Simulation summary

r2SCAN meta-GGA run on LaAg10Al2 (Fmmm) finished: average volume per atom = 18.6 A^3/atom
Boltzmann equation in r2SCAN run on Cu6MnTaTe8 (F-43m) (remark: without scattering by electrons or spins) finished: ratio of maximum to minimum directional lattice thermal conductivity at 300 K from the Boltzmann transport equation with the r2SCAN functional = 1.00
r2SCAN meta-GGA run on Cu2ZnSiTe2S2 (Fmm2) finished: ΔE_f = -0.38 eV per atom
r2SCAN meta-GGA run on CdSnAsP (Cc), (001) surface finished: surface energy per unit area = 0.68 J m⁻²
DD-RSH-CAM run on scandium sesquioxide (R-3c) finished: calculated E_gap = 7.49 eV; vs expt.: Sc2O3 (cubic, Ia-3): band gap 6.0 eV
r2SCAN+rVV10 run on ScTiB4 (P6/mmm) finished: spectral width of the hyperbolic region = 0.00 eV, chroma √(a*² + b*²) = 3, CIELAB lightness = 74, a* = -1, CIELAB b* = -3, smallest eigenvalue of the plasma frequency tensor = 5.14 eV
r2SCAN meta-GGA run on PrZnGa3 (I-4m2) finished: ΔE_f = -0.54 eV per atom
Boltzmann equation in the hybrid HSE06 run on kotoite (trimagnesium diborate) finished: off-diagonal fraction κ_OD/κ_L at 300 K from phonon Boltzmann transport at the HSE06 level = 4.89 %, κ_L anisotropy (max/min) at 300 K from the HSE06 phonon BTE = 1.34, lowest directional lattice thermal conductivity at 300 K from the Boltzmann transport equation with HSE06 = 8.94 W/mK, mean relative phonon linewidth at 300 K (BTE, HSE06) = 1.25 %, orientationally averaged κ_ph at T = 300 K from the BTE with HSE06 force constants = 10.52 W/mK, average lattice thermal conductivity at 300 K for a grain size of 20 nm (HSE06) = 5.1 W/mK